Computed values

hybrid DFT (HSE06) run on near-interfacial oxygen vacancy in the SiO₂/Si(110) system, 2.6 Å into the amorphous SiO2 from interface 1, total charge 0, reaction: Si-Si + a free H atom → Si• + H-Si, or a bridge of H (remark: one path at one site in one model; not checked against measurements) finished: ETS − EIS = 1.42 eV, ETS − EFS = 2.56 eV, EFS − EIS = -1.14 eV
PBEsol ΔSCF on r2SCAN+rVV10 geometries run on bare amorphous Al2O3, surface Al atom (bonded to 4 O, and to N of the adsorbate; 1.2 Å below the adsorbate-free surface's top heavy atom) beside intact adsorbed pyridine, coverage 0.90 per nm² (remark: one small patch, and a learned potential made the glass; its calibration, in a metal, may not carry over; a bond of the surface opens) finished: binding energy Eb of the aluminum 2p3/2 level with respect to the vacuum level of the surface without adsorbates (calibrated to one measured line) = 80.13 eV